We ran LAK on r²SCAN geometries on an O atom (bonded to 2 Ga and 1 Zn; 2.57 Å from the defect) at interstitial H (charge -1; as a hydroxyl; nearest metals Ga at 2.4 Å, Zn at 2.5 Å, Ga at 2.6 Å, Zn at 2.6 Å and Zn at 3.0 Å) in reduced-density amorphous InGaZnO4 (ρ = 5.24 g cm⁻³) (remark: such values missed their lab check; a learned potential made the glass; metals trap two of the electrons, and in HSE06 such forms are almost never as stable as charge +1; includes a lasting rearrangement of the glass) and found that its C_Q(¹⁷O) is 4.49 MHz.

When an O atom (bonded to 3 In and 1 Ga; 2.62 Å from the defect) at an O vacancy holding two H (charge 0; as two H on metals; the missing O was bonded to 1 In and 2 Ga; nearest metals Ga at 1.9 Å, Ga at 2.0 Å, In at 2.3 Å, In at 3.2 Å and Ga at 3.2 Å) in amorphous In-Ga mixed oxide with a molar In-to-Ga ratio of 3:1 is calculated with HSE06 on r²SCAN geometries (remark: such values missed their lab check; a learned potential made the glass; the sign means little, as η is near 1), the C_Q(¹⁷O) is 2.23 MHz.